First-principles data

r²SCAN run on Sr4Si2O7F2 (space group P21/c) finished: average Sr Bader charge = 1.67 e, average Si Bader charge = 3.30 e, average O Bader charge = -1.65 e, average F Bader charge = -0.86 e
r²SCAN+U run on Rb2Zn3PuF12 (space group C2/m) finished: closest Zn–F contact distance = 1.98 Å, closest Pu–F contact distance = 2.25 Å, closest Rb–F contact distance = 2.74 Å
r²SCAN run on In6PoO12 (space group R-3) finished: electric field gradient (EFG) V_zz at indium nuclei = -11.8 ×10²¹ V/m², electric field gradient asymmetry η at the indium nucleus = 0.49, magnitude of e²qQ/h at the In site = 221 MHz, highest In NQR frequency = 36.0 MHz, electric field gradient (EFG) V_zz at polonium nuclei = 4.78 ×10²¹ V/m², electric field gradient asymmetry η at the polonium nucleus = 0.00
r²SCAN run on PdSeO3 (space group Pnma) finished: closest Se–O contact distance = 1.68 Å, closest Pd–O contact distance = 2.00 Å